At the r2SCAN+rVV10//rev-vdW-DF2 level, CH3NH2(ads) → CH3(ads) + NH2(ads) on Mo(321) (remark: not checked against measurements) shows a reaction energy at infinite separation of the adsorbed species of -2.00 eV. According to rev-vdW-DF2//r2SCAN+rVV10, the reaction HfCpCl3 → Hf(C5H5)Cl2* + Cl* (HfCpCl3 = trichloro(cyclopentadienyl)hafnium) at a full inhibitor layer of acetylacetone (enol) (bound by Hacac → C5H7O2* + ½ H2; 2.5 per nm²), less one molecule per cell, on clean ruthenium (0001) surface (lateral cell area: 1.57 nm²) (remark: not checked against measurements; the inhibitors move aside, over an unknown barrier) has a reaction energy from the separated reactants to the adsorbed products of -1.64 eV.